Calculated properties

1. h-BN (P63/mmc), interstitial H next to interstitial H, at the measured lattice, charge +1, spin 1/2, about Cs symmetry, nucleus: B with 1 H at 1.34 Å and 3 N at 1.46 to 1.56 Å, 1.34 Å from the atom with the most spin: DFT-HSE06 (remark: this charge is never the stable one) CQ(¹¹B) -1.49 MHz, asymmetry parameter of the electric-field-gradient (EFG) tensor 0.62, Voronoi atomic spin population ρ 0.048 electrons, atomic s spin population ρs (PAW sphere) 0.001 electrons, spin-up minus spin-down p occupation in the atom's PAW sphere 0.060 electrons